r2SCAN gives GaAu3BaS4 (I4_1/acd, No. 142) a crystal density of 6.49 g/cm^3, an E_hull (compound itself excluded from the hull) of 70 meV per atom and a cohesive energy of 3.81 eV per atom.
r2SCAN gives NiSi3 (Pm-3m, No. 221) a crystal density of 4.27 g/cm^3, an E_hull (compound itself excluded from the hull) of 199 meV per atom, a cohesive energy of 4.73 eV per atom and a D(E_F) of 0.39 per eV per atom.
r2SCAN predicts that Mn2N3 (Cmc21) has a crystal density of 3.73 g/cm^3, an E_hull (compound itself excluded from the hull) of 497 meV per atom, a cohesive energy of 4.14 eV per atom and a D(E_F) of 0.31 per eV per atom.
r2SCAN gives WNbInN4 (P-1, No. 2) a crystal density of 7.97 g/cm^3, an E_hull (compound itself excluded from the hull) of 100 meV per atom, a cohesive energy of 5.67 eV per atom and a D(E_F) of 0.05 per eV per atom.